Computed values

Within r2SCAN, an O–H defect pair (Oᵢ–Hᵢ) in monoclinic Ga₂O₃ (spin magnetic moments of 0 and 1 μB in charge states +1 and 0, respectively) (remark: a lower electronic state was found; one charge is never the lowest (negative U); one vibration describes it poorly; the host also self-traps holes; such barriers missed their lab check, and real ones can be far lower) is found to have a classical barrier to hole trapping by the defect in charge state 0, from configuration-coordinate curves of 0.06 eV.